formula	symmetry	system	functional	remark	result
missing oxygen atom in amorphous In-Zn oxide with an In-to-Zn atomic ratio of 5:1	-	mean over 9 sites with 4 In around the O site, Fermi level at the conduction band minimum, against ½O2	hybrid DFT (HSE06)	a learned potential made the glass; not checked against measurements	formation energy (charge +2) 1.84 eV
O atom adsorbed on the Ir(111) surface	-	-	r²SCAN+rVV10//rev-vdW-DF2	the same calculation in rev-vdW-DF2 missed its lab check	formation energy (against H2O(g) and H2(g)) 0.42 eV
oxygen vacancy point defect in non-crystalline InGaZnO4	-	mean over 3 sites with 1 Ga + 2 Zn around the O site, Fermi level at the conduction band minimum, against ½O2	hybrid DFT (HSE06)	a learned potential made the glass; not checked against measurements; some of its traps are shallow in r2SCAN, and may ionise in a larger cell	formation energy (charge 0) 3.48 eV
Ru(CH3C(O)CHC(CH2)O) on the Ru(10-11) surface	-	-	optB88-vdW//rev-vdW-DF2	the same calculation in rev-vdW-DF2 missed its lab check	formation energy (against Ru(s), CH4(g), H2O(g) and H2(g)) 4.10 eV
NZr	Fm-3m, No. 225	neutral missing N atom (VN)	DFT (r2SCAN)	not checked against measurements	formation energy (against N2) 3.48 eV
SiH2Cl adsorbate on Cu(111)	-	-	RPBE//rev-vdW-DF2	the same calculation in rev-vdW-DF2 missed its lab check	formation energy (against SiH4(g), HCl(g) and H2(g)) -0.62 eV
interstitial F in amorphous In-Ga oxide (In:Ga = 2:1)	-	at a site where it rests at charge -1 as a fluoride ion, with F bonded to Ga at 1.87 Å, In at 2.24 Å, Fermi level at the conduction band minimum, against ½F2	hybrid DFT (HSE06)	a learned potential made the glass; not checked against measurements; one site in one model	formation energy (charge -1) -2.81 eV
Al(CH3CH(CH2)CH3)(EtCp) adsorbed on Al/Co-terminated CoAl(110)	-	-	RPBE//rev-vdW-DF2	the same calculation in rev-vdW-DF2 missed its lab check; the program warned about an electronic state	formation energy (against Al(s), CH4(g) and H2(g)) 10.03 eV
BH adsorbate on Mo(321)	-	-	RPBE//rev-vdW-DF2	the same calculation in rev-vdW-DF2 missed its lab check	formation energy (against BH3(g) and H2(g)) -1.76 eV
Cl dopant at the O site of amorphous In-Zn-O with cation ratio In:Zn = 1:3	-	at an O site originally bonded to Zn at 1.98 Å, Zn at 2.03 Å, Zn at 2.04 Å, In at 2.06 Å, Fermi level at the conduction band minimum, against ½Cl2 and ½O2	DFT (r2SCAN)	a learned potential made the glass; not checked against measurements; one site in one model; the ion has left its site, so it's more like an interstitial near a neutral vacancy; in a larger cell the conduction band may take its electrons	formation energy (charge -1) 3.03 eV
O interstitial near the amorphous HfO2/amorphous In3GaZn2O8 interface	-	1.8 Å into the amorphous In3GaZn2O8 from interface 1, bonded to 1 Hf + 1 In + 1 O at charge +2, bonded to 2 Hf + 1 Zn at charge -2, Fermi level at the VBM of amorphous In3GaZn2O8, against O2 molecules	hybrid DFT (HSE06)	one site in one model; its depth differs with its charge; not checked against measurements	formation energy (charge +2) 0.97 eV; formation energy (charge +1) 0.51 eV; formation energy (charge -1) 2.78 eV; formation energy (charge -2) 4.01 eV
SiF* on Si-terminated Mo3Si(110)	-	-	RPBE//rev-vdW-DF2	the same calculation in rev-vdW-DF2 missed its lab check	formation energy (against HF(g), SiH4(g) and H2(g)) -1.29 eV
CH2N(CH)CH2 adsorbate on Pt(111)	-	-	RPBE//rev-vdW-DF2	the same calculation in rev-vdW-DF2 missed its lab check	formation energy (against CH4(g), NH3(g) and H2(g)) 5.08 eV
Mo(HF)(NH)F(ads) on β-Mo2N(001) (Mo/N-term.)	-	-	r²SCAN+rVV10//rev-vdW-DF2	the same calculation in rev-vdW-DF2 missed its lab check; some starts fell apart, so it may be short-lived	formation energy (against Mo(s), HF(g), NH3(g) and H2(g)) -2.11 eV
interstitial oxygen in amorphous indium gallium zinc oxide (In:Ga:Zn = 3:2:1)	-	at a site where it rests at charge 0 as a peroxide ion, with O bonded to Zn at 2.10 Å, In at 2.13 Å, In at 2.37 Å, and O bonded to Ga at 2.08 Å, In at 2.27 Å, In at 2.58 Å, Fermi level at the conduction band minimum, against ½O2	hybrid DFT (HSE06)	a learned potential made the glass; not checked against measurements, and a related check on crystals missed; one site in one model	formation energy (charge 0) 1.03 eV; formation energy (charge -2) -0.44 eV
F dopant at the O site of amorphous In-Ga-O with cation ratio In:Ga = 1:2	-	at an O site originally bonded to Ga at 1.84 Å, Ga at 1.88 Å, In at 2.17 Å, Fermi level at the conduction band minimum, against ½F2 and ½O2	DD-PBE0	a learned potential made the glass; not checked against measurements; one site in one model	formation energy (charge +1) 0.15 eV
interstitial-type O defect near the boundary of a SiO2 layer on Si3N4	-	1.9 Å into the amorphous SiO2 from interface 1, bonded to 2 Si at charge +2, bonded to 2 Si at charge -2, Fermi level at the VBM of amorphous Si3N4, against O2 molecules	HISS	one site in one model; includes a wider rearrangement of the stack; the defect moves or rebonds away from this site; not checked against measurements	formation energy (charge 0) -1.16 eV
SiCl3 adsorbate on Co(0001)	-	-	optB88-vdW//rev-vdW-DF2	the same calculation in rev-vdW-DF2 missed its lab check	formation energy (against HCl(g), SiH4(g) and H2(g)) -3.88 eV
N_O defect in a-In-Ga-Zn-O with a cation ratio of In:Ga:Zn = 1:2:1	-	at an O site originally bonded to Ga at 1.82 Å, Ga at 1.90 Å, In at 2.20 Å, Fermi level at the conduction band minimum, against ½N2 and ½O2	DD-PBE0	a learned potential made the glass; not checked against measurements, and a related check on crystals missed; one site in one model	formation energy (charge +1) 6.20 eV; formation energy (charge -1) 3.26 eV
peroxide defect (q = +2) formed by hole self-trapping in amorphous In-Zn oxide with In:Zn = 1:1	-	on atoms within a few Å of an O site at the top of the valence band, originally bonded to Zn at 1.90 Å, Zn at 1.92 Å, In at 2.13 Å, Fermi level at the conduction band minimum, against the perfect film	hybrid DFT (HSE06)	a learned potential made the glass; not checked against measurements, and a related check on crystals missed; one site in one model; includes a lasting rearrangement of the glass	formation energy (charge +2) 2.46 eV
Cl dopant at the O site of amorphous In-Ga-O with cation ratio In:Ga = 1:1	-	at an O site originally bonded to Ga at 1.88 Å, Ga at 1.90 Å, In at 2.18 Å, Fermi level at the conduction band minimum, against ½Cl2 and ½O2	DFT (r2SCAN)	a learned potential made the glass; not checked against measurements; one site in one model; may include the glass's own relaxation	formation energy (charge +1) 2.13 eV; formation energy (charge -1) 4.12 eV
SiH3SiH2SiH2* on Si-terminated NiSi2(111)	-	-	RPBE//rev-vdW-DF2	the same calculation in rev-vdW-DF2 missed its lab check; some starts fell apart, so it may be short-lived	formation energy (against SiH4(g) and H2(g)) 0.06 eV
H interstitial near the amorphous Al2O3/amorphous InGa3Zn2O8 interface	-	0.1 Å into the amorphous InGa3Zn2O8 from interface 2, bonded to 1 O at charge +1, bonded to 1 Ga + 1 In at charge -1, Fermi level at the VBM of amorphous InGa3Zn2O8, against H2 molecules	HISS	one site in one model; not checked against measurements	formation energy (charge -1) 4.53 eV
cyclo[CCCH2CHCHCCH2CH] surface species on rhodium (111)	-	-	r²SCAN+rVV10//rev-vdW-DF2	the same calculation in rev-vdW-DF2 missed its lab check; the slab's lower magnetic state isn't used	formation energy (against CH4(g) and H2(g)) 8.39 eV
F interstitial in amorphous Ga-Zn-O (Ga:Zn = 1:5)	-	at a site where it rests at charge -1 as a fluoride ion, with F bonded to Zn at 2.03 Å, Zn at 2.05 Å, Fermi level at the conduction band minimum, against ½F2	HSE06 (relaxed in HSE06)	a learned potential made the glass; not checked against measurements; one site in one model	formation energy (charge -1) -3.23 eV
SiClF adsorbed on Ru/Si-terminated CsCl-type RuSi(110)	-	-	RPBE//rev-vdW-DF2	the same calculation in rev-vdW-DF2 missed its lab check	formation energy (against HF(g), SiH4(g), HCl(g) and H2(g)) -2.31 eV
CCHCHC(ads) on the mixed Mo–Si termination of tetragonal MoSi2(110)	-	-	rev-vdW-DF2	this method missed its lab check	formation energy (against CH4(g) and H2(g)) 4.08 eV
interstitial oxygen in amorphous indium gallium zinc oxide (In:Ga:Zn = 1:4:1)	-	at a site where it rests at charge 0 as a peroxide ion, with O bonded to Ga at 2.03 Å, Ga at 2.10 Å, and O bonded to Zn at 2.03 Å, In at 2.17 Å, In at 2.25 Å, Fermi level at the conduction band minimum, against ½O2	DD-PBE0	a learned potential made the glass; not checked against measurements, and a related check on crystals missed; a single hole may be bound too weakly; one site in one model	formation energy (charge -1) -0.72 eV
SiCl2OC(CH3)(CHC(CH3)(O)) adsorbed on Si-terminated CoSi2(111)	-	-	rev-vdW-DF2	this method missed its lab check	formation energy (against CH4(g), H2O(g), SiH4(g), HCl(g) and H2(g)) 1.35 eV
molecular N2 at an interstitial site in a-In-Ga-O (In:Ga atomic ratio 3:1)	-	at a site beside a void where it rests at charge 0 as an N2 molecule, with N bonded to no metal, and N bonded to no metal, Fermi level at the conduction band minimum, against N2 gas	HISS	a learned potential made the glass; not checked against measurements; without dispersion; one site in one model	formation energy (charge 0) 1.50 eV
AlH2/IrAl(110) with mixed Al/Ir termination	-	-	rev-vdW-DF2	this method missed its lab check; a bond is so stretched that an adsorbate may be little more than its pieces	formation energy (against Al(s) and H2(g)) -1.94 eV
Al(C2H5)3Cl adsorbed on Al-terminated RuAl(100)	-	-	optB88-vdW//rev-vdW-DF2	the same calculation in rev-vdW-DF2 missed its lab check; a pose with a barely broken bond is lower; some starts fell apart, so it may be short-lived	formation energy (against Al(s), CH4(g), HCl(g) and H2(g)) 0.69 eV